Simulation summary

- monoclinic GeNa$_2$S$_3$ (P2$_1$/c, no. 14), substitutional Ga on the Ge site, 12.5% Ga: WC net spin magnetization integrated over the cell 0.916 μB, largest atomic spin magnetic moment 0.384 μB
- tetragonal CoFe$_4$Ni$_2$Pd (I4mm, no. 107), (1 0 0)-oriented surface, 3.6 Å film: PBEsol+DMFT largest long-lived d-shell local moment in the paramagnetic state 2.722 μB, largest instantaneous d-electron local moment 2.873 μB
- monoclinic IOSc (C2/m, no. 12), sheet, 1 layer: LAK electron affinity χ 3.51 eV
- trigonal O$_6$SnTi$_2$ (P$\bar{3}$1m, no. 162), (10$\bar{1}$0)-oriented surface, 13.0 Å film: HSE06 surface energy γ 1.75 J m⁻²
- AlC$_2$Zr$_3$ MAX phase, substitutional Sb on the Zr site (6-fold site), 1 in 18: r2SCAN DOS near E$_F$ (about ±0.4 eV) 0.327 states/eV per atom
- monoclinic BiSb$_3$Te$_6$ (Pm, no. 6), sheet, 2 layers: LDA (remark: doubtful) cleavage energy 0.19 J m⁻²
- Fe2PdNi6 (C2/m), (001) surface, 14.3 Å film: LDA magnetic moment per atom 1.08 μB/atom
- SnGe5Si2 (P3m1), As substituting for Si (site 4 of 4), 1 in 12: r²SCAN+rVV10+SOC (remark: doubtful: it includes the strain energy of another functional's geometry) substitution energy E$_{sub}$ 0.49 eV
- Co3Ni (P63/mmc), neutral H interstitial, 24-atom cell: HSE06 (remark: doubtful: the cells may be in different spin or electronic states, so their differences needn't come from the stated change) DOS near E$_F$ (about ±0.4 eV) 0.277 states/eV per atom, spin polarisation of the electronic states near the Fermi level -34.69 %, net spin magnetization integrated over the cell 38.26 μB, largest atomic spin magnetic moment 2.108 μB
- alpha-N$_2$SZr$_2$, substitutional C on the N site, 1 in 12: HSE06 (remark: doubtful: it includes the strain energy of another functional's geometry) substitution energy E$_{sub}$ 4.37 eV
- anticotunnite Mg$_2$Si, substitutional Sn on the Mg site (12-fold site), 1 in 16: r2SCAN DOS near E$_F$ (about ±0.4 eV) 0.197 states/eV per atom
- monoclinic Hf$_2$Se$_5$Te$_3$Ti$_2$ (Pm, no. 6), sheet, 1 layer: rVV10 DOS near E$_F$ (about ±0.2 eV) 0.356 states/eV per atom
- tetragonal AgAu$_5$ (P4/mmm, no. 123), neutral C interstitial, 24-atom cell: PBEsol DOS near E$_F$ (about ±0.4 eV) 0.317 states/eV per atom
- rhombohedral Al$_2$GaInP$_4$ (R3m, no. 160), neutral vacancy on the Ga sublattice, 32-atom cell: PBEsol (remark: doubtful) calculated largest energy gap near the Fermi level 0.963 eV
- tetragonal C$_4$HfMoTa$_2$ (I$\bar{4}$m2, no. 119), neutral vacancy on the Hf sublattice, 32-atom cell, from the pure elements: LDA (remark: doubtful: it includes the strain energy of another functional's geometry) ΔE$_f$ 5.74 eV
- monoclinic Ag$_8$Cu (C2/m, no. 12): SevenNet-0 (machine-learned potential) bulk elastic modulus 92 GPa
- monoclinic O$_3$PTl (P2$_1$/c, no. 14), (0 0 1)-oriented surface, 18.1 Å film: N12 calculated minimum vertical band gap 4.313 eV
- rhombohedral Pd$_5$Pt$_3$ (R$\bar{3}$m, no. 166): HLE17 DOS near E$_F$ (about ±0.4 eV) 1.619 states/eV per atom
- ZrAuZn2, (110) film, about 9 Å thick, with Cd for the outermost Zn: r2SCAN E$_{vac}$ − E$_F$ 3.88 eV
- tetragonal BiInSn (I4mm, no. 107), (1 0 0)-oriented surface, 7.2 Å film: PBEsol E$_{vac}$ − E$_F$ 3.86 eV
- tetragonal Cu$_5$Rh (P4/mmm, no. 123), (1 1 0)-oriented surface, 3.7 Å film: r2SCAN DOS near E$_F$ (about ±0.2 eV) 0.887 states/eV per atom
- rhombohedral BNbSe (R$\bar{3}$m, no. 166), sheet, 2 layers: rev-vdW-DF2 cleavage energy 0.35 J m⁻²
- trigonal P$_2$Sr$_3$ (P$\bar{3}$m1, no. 164), (10$\bar{1}$0)-oriented surface, 8.8 Å film: WC (remark: doubtful: it includes the strain energy of another functional's geometry) surface energy γ 1.05 J m⁻²
- Mg6InAl (P4/mmm), Cd substituting for Mg (next to 4 In and 8 Mg), 1 in 24: PBEsol substitution energy E$_{sub}$ -0.03 eV